Relaxed structures from a DFT study of interstitial O at the threading edge (a-type) dislocation in AlN (P63mc)

They can include metastable forms and reference structures, such as a clean host or a free molecule. Learned potentials proposed many of the starting structures, and made any amorphous part.

The defect in the dipole's cell (Al340N340O), relaxed in r2SCAN:
681
Lattice="26.4386 0 -0.0002 1.6211 26.9622 -0.0001 0 0 9.9566" pbc="T T T"
Al 19.317 16.43 0.014
Al 16.419 16.689 0.005
Al 20.929 19.022 0.014
Al 18.083 19.341 0.035
Al 15.1 19.528 0.009
Al 20.317 21.902 0.049
Al 17.004 22.108 0.012
Al 18.823 24.619 0
N 8.981 9.06 1.821
N 25.062 16.443 1.843
N 23.514 19.062 1.816
N 26.326 19.348 1.844
N 18.923 0.197 1.901
N 22.192 0.172 1.893
N 15.618 0.347 1.903
N 25.493 0.27 1.889
N 2.378 0.432 1.89
N 12.296 0.545 1.903
N 5.702 0.596 1.895
N 8.997 0.655 1.9
N 20.572 2.828 1.893
N 23.81 2.844 1.891
N 0.646 2.946 1.891
N 17.328 2.9 1.898
N 3.963 3.11 1.894
N 14.034 3.061 1.901
N 7.326 3.307 1.9
N 10.681 3.282 1.902
N 19.009 5.519 1.893
N 22.19 5.487 1.889
N 25.381 5.533 1.889
N 15.806 5.631 1.899
N 2.169 5.659 1.893
N 12.53 5.84 1.907
N 5.466 5.875 1.903
N 8.983 6.246 1.931
N 20.659 8.19 1.884
N 23.725 8.193 1.881
N 17.615 8.281 1.887
N 26.777 8.29 1.879
N 3.335 8.479 1.875
N 14.625 8.459 1.884
N 11.751 8.733 1.859
N 6.205 8.765 1.853
N 22.191 10.887 1.875
N 19.209 10.953 1.881
N 25.175 10.953 1.871
N 1.681 11.141 1.871
N 16.269 11.135 1.884
N 4.585 11.387 1.867
N 13.367 11.37 1.877
N 7.484 11.626 1.856
N 10.477 11.618 1.859
N 20.715 13.611 1.873
N 23.665 13.606 1.861
N 17.803 13.811 1.886
N 26.582 13.802 1.863
N 3.052 14.042 1.867
N 14.895 14.038 1.885
N 5.983 14.245 1.866
N 11.971 14.241 1.875
N 8.979 14.313 1.869
N 22.189 16.239 1.854
N 19.326 16.469 1.893
N 1.517 16.703 1.862
N 16.427 16.713 1.894
N 4.464 16.891 1.868
N 13.484 16.894 1.886
N 7.466 16.988 1.873
N 10.487 16.989 1.879
N 20.908 19.123 1.864
N 18.063 19.37 1.911
N 2.856 19.524 1.863
N 15.091 19.539 1.896
N 5.9 19.636 1.874
N 12.051 19.646 1.888
N 8.977 19.679 1.881
Al 22.31 20.637 1.891
N 24.044 21.844 1.857
N 20.336 21.866 1.927
N 16.999 22.094 1.913
N 27.371 22.06 1.867
N 4.178 22.219 1.879
N 7.384 22.311 1.885
N 10.572 22.323 1.892
N 13.766 22.25 1.901
N 22.178 24.447 1.905
N 25.522 24.55 1.884
N 18.827 24.594 1.913
N 2.42 24.729 1.884
N 15.503 24.797 1.906
N 5.717 24.884 1.888
N 12.228 24.935 1.899
N 8.979 24.964 1.894
Al 24.994 18.221 2.435
Al 25.797 21.091 2.413
Al 2.609 21.298 2.449
Al 23.88 23.629 2.443
Al 18.938 2.006 2.475
Al 22.191 1.98 2.471
Al 25.466 2.068 2.469
Al 2.335 2.224 2.471
Al 15.652 2.151 2.477
Al 5.672 2.401 2.473
Al 12.327 2.352 2.478
Al 8.999 2.471 2.475
Al 20.592 4.627 2.476
Al 23.794 4.641 2.474
Al 0.581 4.739 2.474
Al 17.385 4.699 2.479
Al 3.857 4.899 2.477
Al 14.132 4.856 2.482
Al 7.226 5.103 2.495
Al 10.791 5.073 2.504
Al 19.107 7.316 2.482
Al 22.192 7.282 2.478
Al 25.283 7.328 2.477
Al 1.909 7.45 2.478
Al 16.052 7.426 2.485
Al 4.902 7.639 2.481
Al 13.061 7.611 2.487
Al 7.717 7.942 2.491
Al 10.228 7.917 2.49
Al 20.682 9.98 2.481
Al 23.702 9.982 2.476
Al 17.685 10.076 2.484
Al 26.703 10.084 2.474
Al 3.216 10.276 2.473
Al 14.738 10.26 2.482
Al 6.114 10.538 2.471
Al 11.838 10.514 2.476
Al 8.978 10.759 2.472
Al 19.208 12.736 2.485
Al 22.19 12.664 2.476
Al 25.174 12.735 2.47
Al 1.667 12.936 2.467
Al 16.281 12.933 2.484
Al 4.578 13.174 2.47
Al 13.372 13.161 2.481
Al 7.496 13.377 2.475
Al 10.458 13.37 2.479
Al 20.702 15.374 2.485
Al 23.678 15.368 2.464
Al 17.805 15.604 2.491
Al 26.581 15.59 2.458
Al 3.046 15.834 2.465
Al 14.9 15.834 2.487
Al 5.989 16.02 2.472
Al 11.961 16.017 2.483
Al 8.977 16.084 2.477
Al 22.191 17.977 2.463
Al 19.42 18.264 2.493
Al 1.427 18.497 2.455
Al 16.521 18.509 2.498
Al 4.408 18.676 2.465
Al 13.54 18.681 2.486
Al 7.449 18.769 2.472
Al 10.505 18.771 2.478
Al 18.586 21.119 2.478
Al 15.33 21.318 2.482
Al 5.807 21.419 2.464
Al 12.146 21.43 2.478
Al 8.979 21.464 2.472
Al 20.468 23.651 2.478
Al 27.239 23.841 2.451
Al 17.115 23.883 2.482
Al 4.105 24.004 2.461
Al 13.833 24.041 2.479
Al 7.364 24.1 2.469
Al 10.595 24.115 2.475
Al 22.176 26.275 2.47
Al 18.864 26.402 2.476
Al 25.482 26.354 2.46
Al 2.371 26.52 2.464
Al 15.541 26.598 2.478
Al 5.691 26.678 2.468
Al 12.247 26.737 2.475
Al 8.98 26.764 2.472
O 22.959 20.678 4.195
N 7.687 7.847 4.342
N 10.26 7.829 4.344
N 8.977 10.729 4.329
N 23.683 15.348 4.341
N 26.597 15.564 4.346
N 22.173 17.943 4.32
N 25.02 18.179 4.313
N 1.432 18.479 4.348
N 18.937 2.027 4.386
N 22.192 2 4.382
N 25.468 2.096 4.378
N 15.648 2.177 4.39
N 2.337 2.255 4.381
N 5.676 2.428 4.388
N 12.32 2.38 4.393
N 8.998 2.495 4.391
N 20.593 4.639 4.38
N 17.388 4.712 4.384
N 23.793 4.656 4.377
N 0.578 4.757 4.378
N 3.851 4.92 4.383
N 14.135 4.875 4.389
N 7.237 5.132 4.393
N 10.768 5.109 4.395
N 19.112 7.313 4.374
N 22.192 7.283 4.371
N 25.278 7.328 4.368
N 1.894 7.442 4.366
N 16.066 7.416 4.374
N 4.87 7.613 4.36
N 13.091 7.585 4.367
N 20.679 9.97 4.369
N 23.703 9.974 4.364
N 17.679 10.06 4.372
N 26.708 10.07 4.361
N 14.732 10.237 4.371
N 3.221 10.255 4.361
N 6.118 10.508 4.351
N 11.834 10.485 4.359
N 19.195 12.716 4.369
N 22.188 12.651 4.36
N 25.184 12.718 4.354
N 1.683 12.913 4.357
N 16.264 12.907 4.374
N 13.357 13.138 4.369
N 4.592 13.152 4.357
N 10.45 13.349 4.355
N 7.503 13.356 4.351
N 20.688 15.35 4.361
N 17.781 15.571 4.378
N 3.059 15.814 4.355
N 14.886 15.812 4.378
N 5.997 16.005 4.358
N 11.952 16.001 4.369
N 8.976 16.072 4.362
N 19.367 18.203 4.376
N 16.51 18.489 4.39
N 4.41 18.668 4.361
N 13.536 18.671 4.381
N 7.449 18.766 4.367
N 10.503 18.766 4.373
N 18.531 21.128 4.416
N 25.85 21.101 4.355
N 2.614 21.307 4.367
N 15.323 21.324 4.398
N 5.806 21.429 4.373
N 12.146 21.438 4.386
N 8.98 21.473 4.378
N 20.448 23.7 4.405
N 23.891 23.671 4.369
N 17.107 23.911 4.402
N 27.243 23.871 4.371
N 4.106 24.029 4.375
N 7.365 24.121 4.379
N 10.595 24.133 4.384
N 13.83 24.062 4.392
N 22.173 26.295 4.39
N 18.856 26.436 4.393
N 25.486 26.39 4.376
N 2.375 26.553 4.377
N 15.534 26.627 4.393
N 5.694 26.707 4.381
N 8.981 26.788 4.385
N 12.243 26.761 4.39
Al 12.54 5.847 4.942
Al 5.451 5.883 4.936
Al 8.979 6.303 4.861
Al 8.979 9 4.942
Al 25.073 16.412 4.949
Al 23.517 18.979 4.931
Al 26.317 19.325 4.945
Al 24.21 21.911 4.948
Al 18.919 0.222 4.963
Al 22.193 0.197 4.956
Al 25.497 0.303 4.955
Al 15.611 0.378 4.967
Al 2.381 0.463 4.957
Al 5.703 0.622 4.958
Al 12.291 0.57 4.964
Al 8.996 0.677 4.961
Al 20.572 2.847 4.961
Al 17.327 2.92 4.963
Al 23.811 2.865 4.958
Al 0.646 2.972 4.957
Al 3.962 3.137 4.956
Al 14.033 3.086 4.962
Al 7.326 3.333 4.952
Al 10.678 3.31 4.954
Al 19.014 5.528 4.962
Al 22.191 5.497 4.961
Al 25.377 5.545 4.957
Al 15.816 5.64 4.959
Al 2.158 5.671 4.953
Al 20.66 8.187 4.966
Al 23.724 8.191 4.963
Al 17.617 8.273 4.969
Al 26.774 8.285 4.961
Al 14.631 8.441 4.968
Al 3.328 8.463 4.961
Al 6.209 8.728 4.954
Al 11.747 8.698 4.958
Al 19.202 10.939 4.972
Al 22.191 10.878 4.967
Al 25.182 10.941 4.962
Al 1.691 11.122 4.96
Al 16.258 11.113 4.971
Al 13.354 11.345 4.968
Al 4.597 11.363 4.959
Al 7.494 11.597 4.96
Al 10.464 11.588 4.963
Al 20.707 13.592 4.974
Al 23.671 13.591 4.962
Al 17.785 13.782 4.976
Al 26.596 13.781 4.956
Al 3.067 14.019 4.956
Al 14.878 14.014 4.973
Al 5.995 14.225 4.961
Al 11.956 14.219 4.969
Al 8.978 14.297 4.963
Al 22.188 16.22 4.961
Al 19.302 16.424 4.984
Al 1.526 16.681 4.95
Al 16.413 16.688 4.983
Al 4.472 16.875 4.959
Al 13.474 16.877 4.977
Al 7.468 16.978 4.964
Al 10.483 16.978 4.969
Al 18.062 19.346 4.999
Al 2.849 19.515 4.956
Al 15.09 19.53 4.985
Al 5.898 19.634 4.962
Al 12.051 19.642 4.975
Al 8.976 19.679 4.967
N 21.688 20.727 5.016
Al 20.188 21.936 5.035
Al 16.976 22.113 4.987
Al 27.396 22.082 4.95
Al 4.181 22.235 4.956
Al 7.384 22.324 4.962
Al 10.572 22.335 4.968
Al 13.762 22.263 4.975
Al 22.168 24.469 4.961
Al 18.811 24.636 4.975
Al 25.535 24.595 4.95
Al 2.424 24.761 4.954
Al 15.497 24.823 4.973
Al 5.719 24.908 4.958
Al 8.98 24.983 4.962
Al 12.226 24.955 4.967
Al 20.863 18.967 5.074
N 11.75 8.733 6.838
N 6.205 8.765 6.831
N 8.981 9.06 6.799
N 25.175 10.954 6.849
N 1.68 11.143 6.85
N 4.584 11.387 6.845
N 7.483 11.626 6.834
N 10.477 11.618 6.838
N 23.663 13.606 6.838
N 26.578 13.808 6.843
N 3.05 14.043 6.846
N 5.982 14.246 6.845
N 8.978 14.313 6.847
N 22.183 16.234 6.82
N 25.048 16.457 6.828
N 1.512 16.705 6.839
N 4.461 16.891 6.846
N 23.453 19.11 6.775
N 26.306 19.352 6.824
N 2.846 19.523 6.844
N 24.01 21.84 6.819
N 18.921 0.197 6.878
N 22.19 0.17 6.871
N 15.617 0.348 6.882
N 25.491 0.269 6.868
N 2.377 0.431 6.869
N 12.295 0.545 6.881
N 5.701 0.596 6.873
N 8.997 0.656 6.879
N 20.571 2.828 6.872
N 23.809 2.843 6.869
N 0.645 2.945 6.869
N 17.327 2.9 6.876
N 3.962 3.11 6.872
N 14.034 3.062 6.879
N 7.326 3.307 6.878
N 10.68 3.282 6.88
N 19.01 5.519 6.872
N 22.19 5.487 6.868
N 25.381 5.533 6.867
N 15.806 5.631 6.878
N 2.169 5.659 6.872
N 12.529 5.84 6.885
N 5.466 5.875 6.881
N 8.983 6.246 6.909
N 20.659 8.19 6.862
N 23.725 8.193 6.859
N 17.614 8.281 6.865
N 26.777 8.291 6.857
N 3.334 8.479 6.854
N 14.625 8.458 6.862
N 22.19 10.887 6.853
N 19.208 10.952 6.859
N 16.268 11.133 6.862
N 13.367 11.37 6.855
N 20.713 13.608 6.851
N 17.799 13.805 6.864
N 14.894 14.037 6.864
N 11.97 14.241 6.854
N 19.312 16.455 6.866
N 16.422 16.71 6.873
N 13.481 16.894 6.864
N 7.464 16.988 6.851
N 10.486 16.989 6.857
N 20.85 19.069 6.926
N 18.045 19.364 6.883
N 15.081 19.541 6.874
N 5.896 19.636 6.853
N 12.047 19.646 6.866
N 8.975 19.679 6.86
Al 22.078 20.64 6.927
N 20.264 21.865 6.939
N 16.986 22.092 6.897
N 27.361 22.056 6.857
N 4.174 22.217 6.86
N 7.382 22.311 6.864
N 10.57 22.324 6.871
N 13.761 22.251 6.88
N 22.163 24.443 6.878
N 25.518 24.548 6.864
N 18.821 24.598 6.891
N 2.418 24.728 6.863
N 15.5 24.798 6.885
N 5.716 24.883 6.867
N 12.227 24.935 6.878
N 8.978 24.964 6.872
Al 22.19 1.978 7.449
Al 25.465 2.067 7.448
Al 2.334 2.224 7.449
Al 6.113 10.538 7.45
Al 25.172 12.736 7.448
Al 1.664 12.939 7.446
Al 4.576 13.175 7.448
Al 23.67 15.368 7.443
Al 26.572 15.6 7.438
Al 3.041 15.836 7.443
Al 22.182 17.958 7.449
Al 24.951 18.249 7.407
Al 1.41 18.498 7.435
Al 4.402 18.676 7.444
Al 25.766 21.09 7.406
Al 2.602 21.296 7.432
Al 5.804 21.418 7.443
Al 23.861 23.625 7.416
Al 27.234 23.841 7.432
Al 4.103 24.003 7.441
Al 7.363 24.1 7.447
Al 22.171 26.273 7.445
Al 25.479 26.352 7.442
Al 2.37 26.519 7.443
Al 5.69 26.678 7.446
Al 18.937 2.006 7.453
Al 15.652 2.151 7.456
Al 5.672 2.401 7.451
Al 12.326 2.353 7.457
Al 8.999 2.472 7.454
Al 20.592 4.626 7.454
Al 23.793 4.641 7.452
Al 0.581 4.738 7.452
Al 17.385 4.699 7.457
Al 3.857 4.899 7.455
Al 14.132 4.856 7.46
Al 7.226 5.103 7.473
Al 10.791 5.073 7.482
Al 19.107 7.315 7.46
Al 22.192 7.282 7.456
Al 25.283 7.328 7.455
Al 1.909 7.45 7.457
Al 16.052 7.426 7.463
Al 4.902 7.639 7.459
Al 13.061 7.611 7.465
Al 7.716 7.942 7.47
Al 10.227 7.917 7.468
Al 20.682 9.979 7.459
Al 23.702 9.982 7.454
Al 17.684 10.075 7.462
Al 26.703 10.085 7.453
Al 3.215 10.277 7.451
Al 14.737 10.258 7.461
Al 11.838 10.514 7.454
Al 8.977 10.759 7.45
Al 19.207 12.733 7.463
Al 22.189 12.664 7.454
Al 16.278 12.93 7.463
Al 13.37 13.161 7.459
Al 7.495 13.377 7.453
Al 10.457 13.37 7.457
Al 20.698 15.37 7.462
Al 17.796 15.594 7.471
Al 14.896 15.832 7.466
Al 5.987 16.02 7.45
Al 11.959 16.016 7.461
Al 8.975 16.084 7.455
Al 19.366 18.228 7.504
Al 16.507 18.508 7.475
Al 13.534 18.68 7.465
Al 7.446 18.769 7.451
Al 10.502 18.771 7.457
Al 18.558 21.109 7.477
Al 15.322 21.318 7.463
Al 12.143 21.43 7.457
Al 8.978 21.464 7.451
Al 20.453 23.653 7.463
Al 17.111 23.882 7.461
Al 13.831 24.042 7.458
Al 10.594 24.115 7.453
Al 18.862 26.403 7.456
Al 15.54 26.598 7.457
Al 12.246 26.737 7.454
Al 8.979 26.764 7.45
N 22.192 7.282 9.349
N 25.278 7.328 9.347
N 1.894 7.442 9.344
N 4.87 7.613 9.338
N 13.092 7.585 9.345
N 7.687 7.847 9.321
N 10.26 7.829 9.323
N 20.679 9.969 9.347
N 23.703 9.973 9.342
N 26.708 10.07 9.34
N 14.732 10.238 9.35
N 3.22 10.256 9.339
N 6.117 10.509 9.33
N 11.834 10.485 9.337
N 8.977 10.729 9.308
N 22.188 12.648 9.339
N 19.194 12.714 9.348
N 25.185 12.716 9.332
N 1.68 12.916 9.335
N 13.358 13.139 9.348
N 4.59 13.153 9.335
N 10.45 13.35 9.333
N 7.503 13.357 9.329
N 20.688 15.343 9.339
N 23.681 15.338 9.319
N 26.588 15.573 9.323
N 3.053 15.817 9.333
N 5.995 16.006 9.336
N 11.953 16.002 9.347
N 8.976 16.072 9.34
N 22.187 17.899 9.29
N 24.975 18.202 9.284
N 1.41 18.482 9.327
N 4.401 18.669 9.339
N 7.447 18.767 9.346
N 25.752 21.095 9.34
N 2.59 21.306 9.347
N 23.862 23.661 9.342
N 27.231 23.866 9.347
N 18.936 2.027 9.365
N 22.192 2 9.36
N 25.466 2.092 9.357
N 15.65 2.174 9.368
N 2.336 2.253 9.359
N 5.676 2.428 9.366
N 12.321 2.378 9.372
N 8.998 2.495 9.37
N 20.593 4.639 9.358
N 17.388 4.712 9.362
N 23.793 4.655 9.355
N 0.578 4.756 9.356
N 3.851 4.92 9.361
N 14.135 4.874 9.368
N 7.237 5.132 9.371
N 10.769 5.108 9.373
N 19.111 7.313 9.352
N 16.066 7.416 9.352
N 17.679 10.06 9.35
N 16.265 12.909 9.353
N 17.79 15.576 9.359
N 14.889 15.813 9.357
N 19.389 18.21 9.374
N 16.524 18.492 9.369
N 13.541 18.671 9.36
N 10.504 18.767 9.352
N 18.594 21.111 9.41
N 15.34 21.323 9.379
N 5.8 21.429 9.351
N 12.15 21.437 9.365
N 8.979 21.473 9.356
N 20.473 23.685 9.385
N 17.117 23.903 9.379
N 4.102 24.026 9.353
N 7.364 24.12 9.357
N 10.596 24.132 9.363
N 13.833 24.06 9.371
N 22.172 26.299 9.366
N 18.861 26.426 9.373
N 25.481 26.379 9.357
N 2.372 26.549 9.355
N 15.537 26.623 9.372
N 5.693 26.706 9.36
N 8.981 26.787 9.364
N 12.244 26.76 9.368
Al 8.979 6.303 9.84
N 22.219 20.718 9.795
Al 18.919 0.222 9.942
Al 22.192 0.197 9.935
Al 25.494 0.297 9.932
Al 15.614 0.373 9.945
Al 2.379 0.461 9.935
Al 5.703 0.621 9.936
Al 12.292 0.568 9.943
Al 8.997 0.676 9.939
Al 20.572 2.846 9.939
Al 17.327 2.92 9.941
Al 23.811 2.865 9.936
Al 0.645 2.97 9.935
Al 3.961 3.136 9.934
Al 14.033 3.085 9.94
Al 7.326 3.332 9.93
Al 10.679 3.309 9.933
Al 19.014 5.528 9.94
Al 22.191 5.497 9.939
Al 25.377 5.545 9.935
Al 15.816 5.64 9.938
Al 2.158 5.67 9.931
Al 12.541 5.847 9.921
Al 5.451 5.883 9.915
Al 20.66 8.187 9.944
Al 23.724 8.19 9.941
Al 17.617 8.273 9.947
Al 26.774 8.285 9.939
Al 14.631 8.442 9.947
Al 3.328 8.464 9.939
Al 6.209 8.729 9.932
Al 11.747 8.698 9.936
Al 8.979 9.001 9.92
Al 22.191 10.876 9.945
Al 25.182 10.94 9.94
Al 1.69 11.124 9.937
Al 16.258 11.114 9.95
Al 13.354 11.346 9.946
Al 4.596 11.364 9.937
Al 7.494 11.597 9.938
Al 10.465 11.588 9.941
Al 23.672 13.586 9.941
Al 26.593 13.785 9.932
Al 3.066 14.021 9.935
Al 5.995 14.226 9.939
Al 11.957 14.22 9.948
Al 8.977 14.297 9.942
Al 25.059 16.425 9.919
Al 1.52 16.684 9.93
Al 4.468 16.876 9.937
Al 7.467 16.978 9.942
Al 10.483 16.978 9.948
Al 23.461 19.002 9.936
Al 26.283 19.326 9.921
Al 2.835 19.514 9.933
Al 5.893 19.634 9.94
Al 8.976 19.678 9.946
Al 24.017 21.876 9.933
Al 27.352 22.076 9.922
Al 4.169 22.232 9.933
Al 7.381 22.323 9.94
Al 10.573 22.334 9.946
Al 22.171 24.479 9.941
Al 25.519 24.574 9.926
Al 2.417 24.755 9.931
Al 5.717 24.906 9.936
Al 8.98 24.982 9.941
Al 12.228 24.953 9.946
Al 19.201 10.937 9.95
Al 20.706 13.588 9.952
Al 17.788 13.785 9.955
Al 14.879 14.015 9.952
Al 22.188 16.202 9.95
Al 13.476 16.877 9.955
Al 12.054 19.642 9.954
Al 13.77 22.261 9.954
Al 15.502 24.818 9.951
